DFT results

Mg$_2$NiGeO$_5$ in Cm, #8 by DFT (r2SCAN) → largest atomic magnetic moment 1.61 μ_B, magnetisation μ$_{0M}$ 0.00 T, energy by which FM order is favored over the best competing order -39 meV per magnetic atom
VCuBe4 in P-3m1 by DFT (r2SCAN) → largest atomic magnetic moment 0.52 μ_B, magnetisation μ$_{0M}$ 0.14 T, Fermi-level spin polarization magnitude 62 %, energy by which FM order is favored over the best competing order 1 meV per magnetic atom